Calculations on Cu2Te3 [R-3m] with rMS-RPBEl yield a density of states within about 0.2 eV of the Fermi level of 0.547 states/eV per atom.

With LAK, we obtain for NbRu2Cu [P4/mmm] a density of states within about 0.2 eV of the Fermi level of 0.874 states/eV per atom and a mean Fermi velocity of 3.628 10⁵ m/s.

Calculations on Cu3AsTe4 [I-42m] with DFT-HSE06 yield a density of states within about 0.2 eV of the Fermi level of 0.136 states/eV per atom.

Calculations on Hf2InN [R-3m] (+1% uniaxial strain along [11-20]) with DFT-r2SCAN yield a density of states within about 0.2 eV of the Fermi level of 0.378 states/eV per atom, an energy relative to the unstrained cell of 1.221 meV/atom and a uniaxial stress, positive in tension of 2.243 GPa.

With DFT-r2SCAN, we obtain for TiNi4In3 [I4/mmm] a density of states within about 0.2 eV of the Fermi level of 0.407 states/eV per atom.

Calculations on Y2Cr2C3 [C2/m] ((001) in-plane biaxial strain of +2%, no out-of-plane cell relaxation) with DFT-HSE06 yield a density of states within about 0.2 eV of the Fermi level of 0.376 states/eV per atom, an energy relative to the unstrained cell of 12.49 meV/atom and a mean in-plane stress, positive in tension of 7.269 GPa.

With DFT-PBEsol, we obtain for In2Pd6B [Fm-3m] a density of states within about 0.2 eV of the Fermi level of 0.387 states/eV per atom, a shear modulus (Hill average) of 38.86 GPa, a Young's modulus (Hill average) of 108.5 GPa, an elastic constant C11 of 222.3 GPa, an elastic constant C12 of 151.2 GPa and an elastic constant C44 of 41.22 GPa.

With DFT (LDA), we obtain for Ta3W2Mo3 [Immm] (+2.4% uniaxial strain along [010]) a density of states within about 0.2 eV of the Fermi level of 0.475 states/eV per atom.

With rSCAN, we obtain for Mo4NiGaC2 [P-6m2] a density of states within about 0.2 eV of the Fermi level of 0.775 states/eV per atom.

With DFT-PBEsol, we obtain for B1 CdTe ((110) in-plane biaxial strain of +1.5%, no out-of-plane cell relaxation) a density of states within about 0.2 eV of the Fermi level of 0.487 states/eV per atom, a mean Fermi velocity of 5.672 10⁵ m/s, an energy relative to the unstrained cell of 3.999 meV/atom and a mean in-plane stress, positive in tension of 1.738 GPa.

With DFT-r2SCAN, we obtain for PtPd2In [P4/mmm] a density of states within about 0.2 eV of the Fermi level of 0.752 states/eV per atom, a mean Fermi velocity of 3.932 10⁵ m/s, a shear modulus (Hill average) of 53.01 GPa, a Young's modulus (Hill average) of 144.8 GPa, an elastic constant C11 of 223.2 GPa and an elastic constant C12 of 157.7 GPa.

Calculations on NiAg6Al [P4/mmm] with DFT-PBEsol yield a density of states within about 0.2 eV of the Fermi level of 0.428 states/eV per atom, a shear modulus (Hill average) of 35.93 GPa, a Young's modulus (Hill average) of 98.61 GPa, an elastic constant C11 of 150.7 GPa, an elastic constant C12 of 121.3 GPa and an elastic constant C13 of 114.0 GPa.

With r2SCAN+rVV10, we obtain for TiMnTe4 [P-3m1] (ε_biax = -1.5% in the (0001) plane) a density of states within about 0.2 eV of the Fermi level of 0.477 states/eV per atom, a spin polarisation near the Fermi level of 53.52 % and a largest spin moment on one atom of 3.532 μB.

Calculations on FeRu2Ga [Fm-3m] (at p = 6 GPa) with optB86b-vdW+SOC yield a density of states within about 0.2 eV of the Fermi level of 0.817 states/eV per atom, a largest spin moment on one atom of 2.597 μB and a largest orbital moment on one atom, in size of 0.079 μB.

Calculations on AgSn2InTe4 [P2/m] (+3% biaxial strain in the (100) plane) with rMS-RPBEl yield a density of states within about 0.2 eV of the Fermi level of 0.380 states/eV per atom.

Calculations on BaAg5 [P6/mmm] with DFT (LDA) yield a density of states within about 0.2 eV of the Fermi level of 0.512 states/eV per atom.